DFT-HSE06 gives Hf₂Rh₂SbAs (space group Pm) a computed energy gap of 1.34 eV.
DFT-HSE06 gives Tl2Cu2UTe4 (space group C2/m) a computed energy gap of 1.08 eV.
DFT-HSE06 gives LaCuO2 (space group P63/mmc) a computed energy gap of 3.82 eV.
DFT-HSE06 predicts that PSe (space group P2₁/c) has a computed energy gap of 2.91 eV.